crystal, space group, case, theory, remark, formation energy [eV]
HgBa2CuO4, P4/mmm, "neutral Cu antisite on the Hg site (Cu_Hg), 32-atom host supercell, chemical potentials taken from the elemental phases", MACE-MPA-0 (machine-learned potential), -, -0.05
α-GeTe, R3m, "neutral Ge-on-Te antisite, under +1.6% of biaxial strain in the (0001) plane, 32-atom cell, Ge-rich", vdW-DF, doubtful: it includes the strain energy of another functional's geometry, 1.05
ordered Sb2Se1.5Te1.5, P1, "neutral O in an interstitial position (O_i), 30-atom host supercell, chemical potentials taken from the elemental phases", PBE+D3(BJ), doubtful: it includes the strain energy of another functional's geometry, -0.74
WMo2S6, -, "neutral Mo antisite on the W site (Mo_W) in a sheet, 36-atom host supercell, chemical potentials taken from the elemental phases", PBEsol, -, -0.17
Ba2ZrHfO6, P4/mmm, "neutral Zr antisite on the Ba site (Zr_Ba), 30-atom host supercell, chemical potentials taken from the elemental phases", PBEsol, -, 3.88
PbSnSe2, P1, "neutral missing Sn atom (v_Sn) (site 1 of 3), 24-atom host supercell, chemical potentials taken from the elemental phases", PBE, doubtful: it includes the strain energy of another functional's geometry, 0.94
ordered Sn0.5Ge2.5N4, Pm, "neutral Cu in an interstitial position (Cu_i), 28-atom host supercell, chemical potentials taken from the elemental phases", r2SCAN, -, 2.48
BiSbTe3, P-1, "neutral Bi-on-Sb antisite, 30-atom cell, from the pure elements", PET-OMat-S+D3(BJ) (machine-learned potential), -, -0.23